| Formula | Symmetry | Case | Functional | Remark | Result | lab value |
|---|---|---|---|---|---|---|
| ordered Mg0.5Zn0.5 | No. 194 | +2% biaxial strain in (0001), no Poisson relaxation | LDA | - | N(E) within ~0.4 eV of EF 0.321 states/eV per atom | - |
| CaCu2S2 | I4/mmm | - | r²SCAN | - | elastic constant C11 160.4 GPa; elastic constant C12 31.19 GPa; elastic constant C13 50.76 GPa; elastic constant C33 153.6 GPa; elastic constant C44 -0.87 GPa | - |
| MoNbW | No. 156 | -3% biaxial strain in (0001), no Poisson relaxation | GGA-PBE | doubtful: the average over energy may be far from the value at the Fermi level itself, and can even change the other way | N(E) within ~0.2 eV of EF 0.470 states/eV per atom | - |
| Ti2Si3C3Sn2 | R3m | - | LDA | - | N(E) within ~0.2 eV of EF 0.562 states/eV per atom; largest local magnetic moment (spin contribution) 0.000 μ_B | - |
| ordered Ta0.2Nb0.8N | No. 8 | biaxial ε∥ = +3%, (001) plane | r²SCAN | - | computed band gap 0.00 eV | - |
| ordered In0.5Ga0.5Sb0.25P0.75 | No. 35 | - | GGA-PBE | - | length of lattice vector a 8.287 Å; unit cell dimension b 8.370 Å; cell length c 5.948 Å; density 4.699 g/cm³; mean nearest-neighbour distance 2.502 Å; minimum distance from P to its nearest neighbors 2.437 Å | - |
| AlO3Y | No. 167 | - | GGA-PBEsol | - | computed band gap 5.06 eV | - |
| AlTa | No. 123 | -1% axial strain in the [001] direction | GGA-PBE | - | average volume per atom 16.7 Å³ per atom | - |
| Fe2O6PbSn | No. 123 | - | PET-OMat-S (machine-learned potential) | - | elastic constant C44 73.89 GPa | - |
| CdCu3S4 | No. 156 | - | PBE+D3 | - | N(E) within ~0.4 eV of EF 0.674 states/eV per atom | - |
| AgNaCl2 | R-3m | - | PET-OMat-S (machine-learned potential) | - | compression modulus 32 GPa | - |
| CuO2Zn | No. 115 | - | SevenNet-l3i5 (machine-learned potential) | - | average volume per atom 12.1 Å³ per atom | - |
| NiAs-type MoN | No. 194 | - | GGA-PBEsol | - | length of lattice vector a 2.829 Å; cell length c 5.651 Å; density 9.322 g/cm³; mean nearest-neighbour distance 2.160 Å | MoN (hexagonal): density = 9.2 g/cm³ (298 K) |
| GeSiO4 | Cmmm | +4.5% shear strain between [001] and [010] | GGA-PBE | without LO-TO splitting | ω_max(Γ) 848 cm⁻¹ | - |
| GaMg14W | No. 38 | - | GGA-PBEsol | - | computed band gap 0.00 eV | - |
| DyPtBi | F-43m | - | r²SCAN | - | magnetization M 1.63 μB/atom | - |